Calculated properties

clean Rh(111) surface after uptake of 8.0 F atoms/nm², removal of one surface atom as RhF3(g), A = 0.75 nm² per surface cell by r2SCAN+rVV10 (remark: not checked against measurements; an upper bound; r2SCAN+rVV10's magnetism here may be an artefact) -> lowest removal energy found among the sites, with any ligands supplied by the surface 5.12 eV
F-covered buckled-dimer Si$_{0.5}$Ge$_{0.5}$(100)-p(2×2) (9.8 F per nm², starting from the bare surface), removal of one surface atom as SiF4(g), A = 1.23 nm² per surface cell by HSE06//r2SCAN+rVV10 (remark: not checked against measurements; a rebuilt layer, which a real surface needn't reach; an upper bound; one random arrangement of the alloy) -> lowest removal energy found among the sites, with any ligands supplied by the surface 1.66 eV